Calculated properties

bare (0001) surface of α-Al2O3, band of the antisymmetric deformation of CH3 bonded to Si (the lower in wavenumber of 2 such; 5 modes per cell) at the reacting site after the step SiMe3Cl → SiMe3* + Cl*, computational cell 1.4 nm² in area by GGA-PBEsol (remark: such values missed their lab check in r2SCAN+rVV10; other bonds also changed, which the equation doesn't show; the product may have lower forms) => intensity-weighted average harmonic wavenumber 1369 1/cm
Si (Fd-3m), Mg interstitial at the perfect screw (0°) dislocation, Burgers vector 1/2⟨110⟩, line along ⟨110⟩, core structure: glide set, reconstructed with a double period, one defect per 15.4 Å of line by HSE06 on r2SCAN geometries (remark: the same calculation in r2SCAN missed its lab check; the clean core has a lower form, which was corrected for; an electronic state is unsure) => dislocation binding energy for a Fermi level 0.22 eV above the valence band maximum, positive if attractive 1.04 eV, dislocation binding energy for a Fermi level 0.95 eV above the valence band maximum, positive if attractive 1.67 eV
TiN(111), with a full layer of NH in the places of the next N, Br atom (bonded to Hf; accepting an H bond from N; one of 4 alike) of intact adsorbed HfBr4, coverage 1.08 per nm² by PBEsol ΔSCF on r2SCAN+rVV10 geometries (remark: its lab check passed, but had no case like this; an idealized termination) => Br 3d5/2 binding energy (referenced to the Fermi level, calibrated to one measured line) 68.27 eV
ordered Hf0.5Zr0.5O2 (Pc), S(O), polar orthorhombic phase, Hf and Zr in alternate (001) planes, charge +3, spin 1/2, on the O site with 2 Hf and 1 Zr at a mean 2.11 Å, about C1 symmetry, nucleus: O with 1 S at 2.06 Å, 2 Hf at 2.21 to 2.35 Å and 2 Zr at 2.30 to 2.37 Å, 2.06 Å from the atom with the most spin by HSE06 hybrid DFT (remark: this charge is never the stable one) => isotropic ¹⁷O hyperfine constant A_iso -91.4 MHz, uniaxial hyperfine constant b of the oxygen-17 nucleus (A∥ = a + 2b) -49.6 MHz, ¹⁷O CQ -5.54 MHz, ηQ 0.22, spin-up minus spin-down electron count in the atom's Voronoi cell 0.299 electrons, spin-up minus spin-down s occupation in the atom's PAW sphere 0.012 electrons
a-HfO2 on monolayer WS2, O atom (bonded to 3 Hf at 2.01 to 2.17 Å; 2.5 Å from the defect's centre; 4.1 Å into the amorphous HfO2 from the interface) at an O vacancy (charge 0; 3.2 Å into the amorphous HfO2 from the interface) in a stack by HSE06 on HSE06+D3(BJ) geometries (remark: one small model of the interface) => q_IAO(O) in the ground state -0.74 e
(10-14) facet of CoCl2, ligand transfer Cl* + CF3COOH → CF3COO* + HCl, which hands CF3COO to a top Co atom (originally bonded to 5 Cl), periodic surface cell, 1.49 nm² in area by transition-state theory on rev-vdW-DF2//r2SCAN+rVV10 (remark: r2SCAN+rVV10 missed its lab check on barriers; a lower path may exist; the products lie above the transition state) => log10 of the reaction rate per free site (s⁻¹) from the gas at 1 Torr and 150 °C -1.3, log10 of the reaction rate per free site (s⁻¹) from the gas at 1 Torr and 250 °C -1.1, log10 of the reaction rate per free site (s⁻¹) from the gas at 1 Torr and 350 °C -0.9, base-10 logarithm of the forward rate constant in s⁻¹ at 150 °C, with the adsorbed state as the initial state 3.7, base-10 logarithm of the forward rate constant in s⁻¹ at 250 °C, with the adsorbed state as the initial state 5.4, base-10 logarithm of the forward rate constant in s⁻¹ at 350 °C, with the adsorbed state as the initial state 6.5
reaction Rh(C2H4)2(acac)* → Rh(C2H4)2* + acac* on Rh(211) precovered with 5.6 Al per nm², 1.78 nm² cell, acac: acetylacetonate by r2SCAN+rVV10//rev-vdW-DF2 (remark: the same calculation in rev-vdW-DF2 missed its lab check on clean surfaces' barriers; it may split as it lands; the slab's lower magnetic state isn't used) => activation barrier relative to the adsorbed reactant 0.20 eV
Ti(CH3)Cl3(a) → Ti(CH3)Cl2(a) + Cl(a) on Ti5Si3(0001)-Si/Ti by r2SCAN+rVV10//rev-vdW-DF2 (remark: the same calculation in rev-vdW-DF2 missed its lab check; run without spin, with rev-vdW-DF2's change with spin added; the program warned about an electronic state; it probably has a faster way to split) => activation barrier relative to the adsorbed reactant 0.13 eV, ETS relative to the gas-phase reactant -2.87 eV
gaseous Ni(vtms)(CO)3, name: tricarbonyl(vinyltrimethylsilane)nickel by G0W0@ωB97X-D3(BJ)//ωB97X-D3(BJ) (remark: not checked against measurements) => ionisation energy of occupied level 7, counted from the highest, degenerate levels grouped 11.2 eV, ionisation energy of occupied level 8, counted from the highest, degenerate levels grouped 13.7 eV, ionisation energy of occupied level 9, counted from the highest, degenerate levels grouped 14.3 eV, ionisation energy of occupied level 10, counted from the highest, degenerate levels grouped 14.6 eV, ionisation energy of occupied level 11, counted from the highest, degenerate levels grouped 14.6 eV, ionisation energy of occupied level 12, counted from the highest, degenerate levels grouped 14.7 eV
Si3H8* → SiH3SiH2SiH2* + H* step on Si-terminated NiSi2(111) at a CO precoverage of 7.8 nm⁻², slab area 1.15 × 10⁻¹⁴ cm² per cell by rev-vdW-DF2 (remark: the layer has a lower arrangement that the search missed; the surface itself rearranges; counts from the reactant's rearranged layer; the top may be too high, as its layer is in a higher form than the reactant's; the layer is metastable) => breaking Si-H bond distance at the TS 1.71 Å, TS imaginary mode frequency with a frozen slab (absolute value) 246 1/cm, q_ads(TS), net Bader charge -0.12 e, zero-point energy contribution to the forward activation barrier -0.05 eV
α-cristobalite SiO2(101) slab with 4.9 single Si–OH groups per square nanometer of surface, reaction O-SiH2I* + N2O → O-SiHI(OH)* + N2 (oxidant's insertion; following O-H* + SiH2I2 → O-SiH2I* + HI; the grafted Si is bonded to one O of the surface), simulation box cross-sectional area: 1.63 nm2 by HSE06-D3(BJ)//r2SCAN+rVV10 (remark: not checked against measurements) => energy of adsorption of the unreacted species (exothermic taken as negative) -0.30 eV, overall reaction energy ΔE (isolated reactants → isolated products) -4.21 eV, reaction energy ΔE at the best site sampled, with reactants and products at infinite separation -4.31 eV, energy change on going from infinitely separated reactants to surface-bound products, before any desorb -4.35 eV, ΔE for desorption of the volatile product 0.14 eV
gaseous Ta(NtBu)(NEt2), name: (tert-butylimido)(diethylamido)tantalum by G0W0@ωB97X-D3(BJ)//ωB97X-D3(BJ) (remark: not checked against measurements) => ionisation energy of occupied level 1, counted from the highest, degenerate levels grouped 6.1 eV, ionisation energy of occupied level 2, counted from the highest, degenerate levels grouped 9.0 eV, ionisation energy of occupied level 3, counted from the highest, degenerate levels grouped 9.2 eV, ionisation energy of occupied level 4, counted from the highest, degenerate levels grouped 11.5 eV, ionisation energy of occupied level 5, counted from the highest, degenerate levels grouped 11.9 eV, ionisation energy of occupied level 6, counted from the highest, degenerate levels grouped 12.2 eV
interstitial B at the coincidence interface of Al3Sc(111) with Si-terminated 3C-SiC(111), one solute atom per 1.16 nm², matched at 4:13 surface cells, rotated by 13.9°, SiC strained by 4.1% and 4.1% by GGA-PBEsol (remark: the same calculation in r2SCAN missed its lab check; an idealized interface, with no sites tried inside the SiC; the conductor would break within itself first; includes a transfer of charge that parted faces wouldn't have) => effect of solute on work of separation, per solute atom, Rice-Wang (positive = cohesion-enhancing, negative = embrittling), SiC-side fracture surface carrying the solute -1.43 eV
non-crystalline In–Ga–Zn oxide with [In]:[Ga]:[Zn] = 3:1:2, In atom (bonded to 5 O; to 6 O without the defect; 2.43 Å from the defect) at interstitial H (charge +1; as a hydroxyl; nearest metals In at 2.4 Å, In at 2.4 Å, Ga at 2.4 Å, Zn at 2.6 Å and Zn at 3.2 Å) by HSE06 on r2SCAN geometries (remark: such values missed their lab check, which had only other elements; a learned potential made the glass; the sign means little, as η is near 1) => ¹¹⁵In NMR quadrupolar coupling parameter C_Q 255 MHz
H2O2 + Zn(OH)(SH)(H2O)2 → H2O + Zn(OH)(OSH)(H2O)2 (in water), pure water as a continuum only, non-dissociated solutes at 1 mol/L by DLPNO-CCSD(T)/CBS//B3LYP-D4 plus ωB97M-V/SMD solvation (remark: checked against only a few measurements) => free-energy change ΔG from reactants to products at 25 °C -158.6 kJ mol⁻¹
amorphous Ga-Zn mixed oxide with a molar Ga-to-Zn ratio of 1:5, Zn atom (neighbours O at 1.90, 1.95 and 1.99 Å; nearest metal Zn at 2.82 Å; 2.63 Å from the defect) at interstitial H (charge +1; as a hydroxyl; nearest metals Zn at 2.4 Å, Zn at 2.5 Å, Zn at 2.6 Å, Zn at 2.6 Å and Ga at 2.8 Å) by r2SCAN meta-GGA (remark: not checked against measurements; a learned potential made the glass; without the cell's charged background, about 0.2 eV higher per unit of positive charge; with the core hole its sign may differ) => initial-state chemical shift of the Zn 1s binding energy from its mean in the defect-free film 0.89 eV, initial-state chemical shift of the Zn 1s XPS binding energy from the same atom's defect-free value 0.62 eV
interstitially incorporated Ta in amorphous Ti35Al15N50, relaxation started from the biggest holes in the network, averaged over sites by PBEsol on r2SCAN geometries (remark: not checked against measurements; a learned potential made the glass; an estimate, as the glass settled further at some sites) => solution energy relative to bulk Ta -0.22 eV
AlSb (F-43m), recoiling Al atom, bonded to 4 Sb, 144-atom cell at 0 K, kicked along [-1 1 0.2], 43° from pointing at a bonded neighbour, on a line that passes 0.6 Å from the Al atom 4.3 Å ahead by r2SCAN molecular dynamics (remark: not checked against measurements) => stored defect energy after relaxation (9.95 eV PKA) 4.64 eV
bare Mo(110), band of the rock of CH3 bonded to three Mo (mixed with the symmetric Mo-C stretch of CH3 bonded to three Mo; the lower in wavenumber of 2 such; one mode per cell) at the reacting site after the step GaMe3 → GaMe2* + Me*, 1.1 nm² cell by rev-vdW-DF2 (remark: not checked against measurements; the product may have lower forms) => per-cell infrared absorption intensity for light polarized normal to the surface 0.1 km/mol
a shorted capacitor of polar (Pca21) Hf0.5Zr0.5O2 (001) between W(110) electrodes, 8 cation planes thick, ordered alloy, bcc W strained to fit the film, abrupt single-domain model, polarization counted from cubic fluorite, with Y in place of all the outermost cations and 1/2 O removed for each outermost cation at its top interface by r2SCAN+rVV10 (remark: not checked against measurements; such voltages were far off in lab checks, mostly with the wrong sign) => built-in voltage Vbi (top minus bottom electron barrier, D = 0) 0.12 V
beta-Ga2O3, Be(Ga)–Cl(O) pair, q = 0, sites: Ga (4 O at 1.84–1.87 Å) and O (3 Ga at 1.84–1.94 Å) by r2SCAN meta-GGA (remark: such values missed their lab check) => ΔEB(O 1s) relative to the perfect crystal (initial state, mean of 2 atoms 5.0 Å from the defect centre) 0.19 eV
structurally amorphous Ru45Si30N25, amorphized by a melt-quench cycle by GGA-PBEsol (remark: its elements have begun to separate, so it may depend on the cell's size; not fully relaxed; a learned potential made the glass) => typical dNN(N–N) 2.69 Å, typical N–Si distance (closest Si to each N) 1.76 Å, typical N–Ru distance (closest Ru to each N) 2.04 Å, typical dNN(Si–Si) 2.76 Å, typical Si–Ru distance (closest Ru to each Si) 2.36 Å, typical dNN(Ru–Ru) 2.64 Å
the reaction MoH2Cp2* → MoH2(cyclo[CCHCHCHCH])(Cp)* + H* on Si-terminated tetragonal MoSi2(112) precovered with 6.1 Cl per nm², 1.65 nm² cell by optB88-vdW//rev-vdW-DF2 (remark: the same calculation in rev-vdW-DF2 missed its lab check on clean surfaces' barriers; the surface itself rearranges; includes a transfer of charge that depends on the cell, and is probably overstated; the layer rearranges into a higher form than its reference, and a lower one may exist; the search may have missed a lower arrangement of the layer; may include a further rebuilding of the surface) => activation barrier relative to the adsorbed reactant 1.95 eV
α-quartz GeO2, Al(Ge), charge 0, spin 1/2, about C1 symmetry, nucleus: O with 1 Al at 1.72 Å and 1 Ge at 1.72 Å, 2.68 Å from the atom with the most spin by r2SCAN on HSE06 geometries (remark: HSE06, which gave the structure, may spread the hole too far; in a test radical the isotropic part was over 25% off the all-electron value) => isotropic ¹⁷O hyperfine constant A_iso -23.2 MHz, uniaxial hyperfine constant b of the oxygen-17 nucleus (A∥ = a + 2b) -28.8 MHz
H–Ge(111) (one H on each surface Ge), ordered monolayer of the alkyne C6H10 (Ge-H* + R-C≡CH → Ge-CH=CHR*, R = butyl), areal density 3.61 nm⁻², 1-molecule supercell by r2SCAN+rVV10 on rev-vdW-DF2 geometries (remark: not checked against measurements) => SAM formation energy per molecule vs the unfunctionalized surface and gas-phase precursor (negative if exothermic) -2.26 eV
C (Fd-3m), Mg on C's site next to Sn on C's site, charge +2, spin 1, about C3v symmetry, nucleus: C with 4 C at 1.50 to 1.55 Å, 1.5 Å from the atom with the most spin, mean of 3 alike by HSE06 hybrid DFT (remark: probably depends on the cell's size) => isotropic ¹³C hyperfine coupling constant -4.66 MHz, anisotropic ¹³C HFC A_aniso (A∥ = A_iso + 2A_aniso) 0.72 MHz, spin-up minus spin-down electron count in the atom's Voronoi cell 0.003 electrons, spin-up minus spin-down s occupation in the atom's PAW sphere -0.001 electrons
gas-phase protolysis NbCp(CO)4 + CH3OH → Nb(CH3O)(CO)4 + CpH by ωB97M-V//ωB97X-D3(BJ) (remark: this method missed its lab check on transition metals' reaction enthalpies) => enthalpy of reaction at 298 K 137.3 kJ mol⁻¹, ΔGr at 1 bar and 100 °C 132.1 kJ mol⁻¹, ΔGr at 1 bar and 200 °C 130.9 kJ mol⁻¹, ΔGr at 1 bar and 300 °C 129.8 kJ mol⁻¹, ΔGr at 1 bar and 400 °C 128.7 kJ mol⁻¹
Al(CH3)3* → Al(CH3)2* + CH3* over NiAl(110) terminated by Al and Ni, acac precoverage 2.4 nm⁻², 1.64 nm² cell, acac: acetylacetonate by optB88-vdW//rev-vdW-DF2 (remark: the same calculation in rev-vdW-DF2 missed its lab check on clean surfaces' barriers) => ETS − E(separately adsorbed products) 0.89 eV
reactant complex (RC) of the protolysis AlF3(g) + CH3CH2OH(g) → Al(CH3CH2O)F2(g) + HF(g), spin singlet by ωB97X-D3(BJ) => d(Al–F) for the bond broken by the reaction 1.66 Å, Mayer bond index of the Al-F bond that the reaction cleaves 1.06, d(H–O) for the bond broken by the reaction 0.97 Å, Mayer bond index of the H-O bond that the reaction cleaves 0.93, Al–O distance (bond formed in the reaction) 1.91 Å, Mayer bond order (MBO) of the Al–O bond created during the reaction 0.56
c-BN, C(B)–O(N) pair, most stable configuration of each charge state by DD-r2SCAN (remark: not checked against measurements) => lowest principal elastic dipole moment at charge -1 and EF = Ev (positive sign: defect expands the lattice) -0.9 eV, middle of the three eigenvalues of the elastic dipole P, charge state q = -1, Fermi level pinned at the VBM, P > 0 for expansion 11.3 eV, elastic dipole tensor, max. principal value (q = -1, EF at VBM, > 0 for expansion) 36.3 eV
the aqueous cleavage of the Si-H bond of SiF3-H by acid hydrolysis with H3O⁺, 3 further explicit waters, etchant at 1 mol/L, associative path by r2SCAN-D4/SMD//B3LYP-D4 (remark: this method missed its lab check; the change with temperature is unreliable; probably too high, as the hydronium must stay beside the bond) => lg(k/s⁻¹) per bond from Eyring theory at 80 °C and c(etchant) = 1 mol/L -1.8, lg(k/s⁻¹) per bond from Eyring theory at 160 °C and c(etchant) = 1 mol/L -1.0
(101) facet of ZnF2, reaction Zn* + 2 F* + Sn(acac)2(g) → Zn vacancy + ZnF(acac)(g) + SnF(acac)(g) at a top Zn atom (originally bonded to 5 F), periodic surface cell, 1.32 nm² in area by rev-vdW-DF2//r2SCAN+rVV10 (remark: r2SCAN+rVV10 missed its lab check on which materials etch) => overall energy of reaction per atom etched 2.35 eV